[MACE-MPA-0 (machine-learned potential)] In7P5As2 in R3m, no. 160, -2.4% uniaxial deformation along [0001]: total energy per atom referenced to zero strain = 4.659 meV per atom, uniaxial stress (tension positive) = -2.255 GPa
[DFT-LDA] ScBN2 in P-6m2 (remark: without LO-TO splitting): highest Γ-point phonon frequency = 947 cm⁻¹